When the band of the symmetric C-H stretch of CH2 bonded to C and N (one mode per cell) at the reacting site after the step Si-H* + Hf(NEtMe)4 → Si-Hf(NEtMe)3* + HNEtMe on H/Si(100)-(2×1) at 1 ML coverage (one H on each dimerized Si) (simulation cell of 1.2 nm²) is calculated with rev-vdW-DF2 (remark: the product may have lower forms), the harmonic vibrational frequency is 2820 cm⁻¹. We ran r²SCAN+rVV10 on a gain peak (mostly the bend of OH bonded to Hf and Si) in the infrared difference spectrum (after less before, reacting groups only, field normal to the surface, 20 cm-1 line width) of the step O-H* + HfCl4 → O-HfCl3* + HCl on a-SiO2 surface at a coverage of 4.1 OH/nm² (simulation cell of 1.5 nm²) (remark: such values missed their lab check in r2SCAN+rVV10; one small patch, and a learned potential made the glass; the product may have lower forms) and found that its harmonic vibrational frequency is 1206 cm⁻¹. We ran rev-vdW-DF2 on the band of the Mo-N stretch of N bonded to Mo and Si (mixed with the twist of NH2 bonded to two Si; one mode per cell) at the reacting site before the step N-MoCl4* + NH3 → N-MoCl3(NH2)* + HCl (earlier: MoCl5 binds at N-H and loses Cl as HCl; one surface proton had also moved) on β-Si3N4(0001) surface terminated with 6.0 NH2 and 6.0 NH per nm² (simulation cell of 1.5 nm²) (remark: such values missed their lab check in r2SCAN+rVV10) and found that its harmonic vibrational frequency is 1056 cm⁻¹. We ran HSE06 at r²SCAN's lattice on the H interstitial in monoclinic HfO2 (charge +1, C1 symmetry, local vibrational mode: the 2nd highest of 2, a bend or wag of H across its bond to O) and found that its harmonic frequency is 983 cm⁻¹.